Simulation summary

Compound & Case & Theory & Remark & Result \\
\hline
O interstitial in amorphous In-Zn-O (In:Zn = 2:1) & charge -2, as an oxide ion, with O bonded to Zn at 1.97 Å, In at 2.14 Å, In at 2.25 Å, In at 2.26 Å & r²SCAN & a learned potential made the glass & highest harmonic wavenumber of the defect's atoms, with the host held 568 cm-1; Bader charge of that O -1.31 e \\
interstitial F in amorphous In-Ga-Zn oxide (In:Ga:Zn = 1:1:2) & charge -1, as a fluoride ion, with F bonded to In at 2.19 Å, In at 2.20 Å, Zn at 2.27 Å & r²SCAN & a learned potential made the glass & highest harmonic wavenumber of the defect's atoms, with the host held 345 cm-1; Bader charge of that F -0.80 e \\
Cl interstitial in amorphous In-Ga-O (In:Ga = 2:1) & charge -1, as a chloride ion, with Cl bonded to Ga at 2.28 Å, In at 2.78 Å, In at 2.86 Å & r²SCAN & a learned potential made the glass & highest harmonic wavenumber of the defect's atoms, with the host held 296 cm-1; Bader charge of that Cl -0.67 e \\
Cl interstitial in amorphous In-Ga-O (In:Ga = 1:1) & charge -1, as a chloride ion, with Cl bonded to In at 2.46 Å, In at 2.66 Å & r²SCAN & a learned potential made the glass & highest harmonic wavenumber of the defect's atoms, with the host held 275 cm-1; Bader charge of that Cl -0.65 e \\